{"formula": "SnCdSeTe", "sg": "Pmmm", "case": "under 2 GPa", "xc": "DFT (PBEsol)", "R at 589 nm [%]": 53.43, "n at 589 nm": 3.359, "optical extinction coefficient at a wavelength of 589 nm": 3.138, "n at 193 nm": 1.450, "optical extinction coefficient at a wavelength of 193 nm": 1.882}
{"formula": "Pb2Cd3SnTe6", "sg": "P3m1", "xc": "MS-PBEl", "R at 589 nm [%]": 61.67, "n at 589 nm": 4.971, "optical extinction coefficient at a wavelength of 589 nm": 4.028, "n at 193 nm": 1.412, "optical extinction coefficient at a wavelength of 193 nm": 1.815}